First-principles data

compound, space group, system, theory, remark, result
Heusler Zn2AuAg, -, "orientation-averaged, single crystal, diffuse surface scattering (p = 0)", r2SCAN + a Boltzmann size-effect model, not checked against measurements; its bulk resistivity comes from a calculation that missed its lab check, electrical resistivity at T = 295 K for a square cross-section interconnect line with 5 nm width 23.0 μΩ·cm; electrical resistivity at T = 295 K for a square cross-section interconnect line with 10 nm width 14.7 μΩ·cm; electrical resistivity at T = 295 K for a square cross-section interconnect line with 20 nm width 10.5 μΩ·cm; electrical resistivity at T = 295 K for a square cross-section interconnect line with 50 nm width 7.97 μΩ·cm
single H atom inserted into amorphous Ru50Ta50, -, "averaged over supercells, most stable site in each", DFT-r2SCAN, a learned potential made the glass, distance from H to the nearest host atom 1.95 Å; coordination number of H 4
(100) HfF4, -, "reaction Hf* + 4 F* + CH3CN(g) → Hf vacancy + HfF4(CH3CN)(g) at a top Hf atom (originally bonded to 6 F), periodic surface cell, 1.52 nm² in area", r2SCAN+rVV10, not checked against measurements, ΔE_rxn per atom removed (overall reaction) 2.79 eV
amorphous Ga2O3 with an O vacancy, -, model 3 (180 atoms/cell), DFT-r2SCAN, a learned potential made the glass; not checked against measurements, "⟨E⟩ over all locally relaxed O sites minus E of the most stable configuration found, charge state +2 1.73 eV; spread (standard deviation) of the site energies over all O sites in charge state +2, each locally relaxed 0.79 eV"
a regular Ga-O bond near the interface of amorphous Al2O3 on amorphous InGaZnO4, -, "2.3 Å into the amorphous InGaZnO4 from interface 1, total charge 0, reaction: among the atoms of Ga-O + H2, a step that breaks Ga-O, In-O, In-O, In-O, Zn-O, Zn-O, Zn-O, O-Al and H-H and forms In-O, In-O, Zn-O, Zn-H, Zn-O, O-H and O-Al", DFT-r2SCAN, one path at one site in one model; a more direct path may be much lower; may include a change elsewhere in the stack; only H's modes are counted; not checked against measurements, "forward-barrier shift from zero-point motion with hydrogen -0.065 eV; zero-point correction to the forward migration or reaction barrier for ²H -0.046 eV; ΔZPE‡_rev (H) -0.118 eV; ΔE_ZPE,rev (D) -0.084 eV; zero-point energy correction to the reaction energy, with hydrogen 0.053 eV; ΔE_ZPE (reaction, D) 0.038 eV"
gas-phase electron-impact dissociative ionization BHI + e⁻ → I⁺ + BH + 2e⁻, -, -, B2GP-PLYP-D3(BJ)//ωB97X-D3(BJ), not checked against measurements, 0 K thermochemical threshold energy 13.16 eV
P21/c monoclinic phase of Hf0.5Zr0.5O2 with Ce dopants occupying 6.25% of cation sites, -, "+2% biaxial strain relative to the polar phase's (001) plane, lowest-energy orientation for this phase, one Hf15Zr15Ce2O64 SQS cell", DFT-PBEsol, not checked against measurements, "⟨ε^S⟩, static relative permittivity 20.2; strain-clamped static permittivity along the film normal, with both the long axis and the twofold axis in the plane of the film 22.9; mean optical dielectric constant 5.25; smallest eigenvalue of the static ε_r tensor at zero strain change 17.2; intermediate principal component of the static permittivity tensor (clamped) 20.4; largest principal static dielectric constant at fixed strain 23.0"
the aqueous cleavage of the Si-H bond of Si(GeH3)2(SiH3)-H (a cluster model of SiGe) by water, -, "3 further explicit waters, in pure water, associative path", LC-ωPBE-D3(BJ)/SMD//B3LYP-D4, "this method missed its lab check; in ωB97M-V/SMD it lies below a neighboring minimum, so is no barrier from that side", "first transition-state Gibbs energy referenced to infinitely separated reactants (silicon–oxygen bond formation and 2 hydrogen transfers, 25 °C) 120.4 kJ mol⁻¹"
bare monoclinic HfO2(001), -, "ordered monolayer of the sulfonic acid C12H26O3S (R-SO3H → RSO3* + H*, R = dodecyl, H* on a surface anion), 2.53 molecules per nm², 2 per cell", rev-vdW-DF2, this kind of calculation missed its lab check; includes a rearrangement of the surface, "d_SAM (top uncoated-surface atom to top adsorbate atom, excl. H) 9.3 Å"
O at the Σ9 (221)[1-10] symmetric tilt boundary in body-centred cubic Mo, -, "at interstitial sites, 1.12 atoms nm⁻² of solute", r2SCAN + Landauer transport, this method missed its lab check on pure metals' clean boundaries; may not be converged, ΔRA relative to the clean boundary 0.006 fΩ m²; RA product 0.900 fΩ m²; electron reflection coefficient R (mean) 51.8 %; Landauer–Büttiker conductance per unit area 0.5763 ×10¹⁵ S/m²
W, Im-3m, W-site Ga at the energy barrier top for 1/2[11-1] shear on (112), RPBE on r2SCAN geometries, not checked against measurements, "E_seg at the site nearest the fault plane, negative for binding -0.918 eV"
Mn at the Σ17 (410)[001] symmetric tilt grain boundary in fcc Cu, -, "replacing Cu, 1.26 solute atoms per nm²", DFT-r2SCAN, -, shortest Mn–Cu interatomic distance 2.64 Å; QTAIM (Bader) atomic charge of the Mn solute 0.83 e; change in grain boundary normal expansion with respect to the clean boundary 0.03 Å; magnetic moment at the Mn solute site 4.22 Bohr magnetons
surface-bound Al(N(CH3)2)3F on Al3Ta(110) with aluminum termination, -, -, rev-vdW-DF2, this method missed its lab check, "energy of formation from Al(s), CH4(g), NH3(g), HF(g) and H2(g) 0.43 eV"
hexagonal wurtzite AlN with 2.08% anion-site P doping, -, "relaxed lattice, Al48PN47 simulation cell", DFT-r2SCAN, the same calculation in r2SCAN+rVV10 missed its lab check, electromechanical coupling coefficient k_t² 6.4 %
bare Ru(0001), -, "reaction Ru(dmbd)(CO)3 → Ru(dmbd)(CO)2* + CO* (Ru(dmbd)(CO)3 = tricarbonyl(2,3-dimethylbutadiene)ruthenium) at a full inhibitor layer of butylphosphonic acid (bound by BuPO3H2 → PC4H10O3* + ½ H2; 5.7 per nm²), less one molecule per cell,, 1.57 nm² cell, gas at 10 Pa", transition-state theory on optB88-vdW//r2SCAN+rVV10, "not checked against measurements; from a constrained structure, not a true saddle; the reference layer relaxed to a lower form; the top may be a constrained point on the way into the layer; with estimated vibrations", base-10 logarithm of the unimolecular rate constant from the adsorbed state in s⁻¹ at 250 °C -16.5
perovskite-type BiAlO3, -, "zero-stress R3c structure, a_pc ≤ b_pc ≤ c_pc, single domain, fixed strain, T = 0 K", DFT-PBEsol, "not checked against measurements; the cell is polar, so this may be a frozen ferroelectric's response", "effective k value along c over ±1 MV/cm 54.5; ΔP_c at 1 MV/cm (E ∥ c, stiffer sense) 4.36 μC cm⁻²; energy storage density at 1 MV/cm in the stiffer direction along the c axis 2.12 J/cm³; P(1 MV/cm) − P(0) along c in the softer sense 5.11 μC cm⁻²; stored energy density W at E = 1 MV/cm (E ∥ c, softer sense) 2.65 J/cm³"